Computed values

In5AlP5As (P3m1) | GFN1-xTB (tight binding) | volume: 25.8 Å³ per atom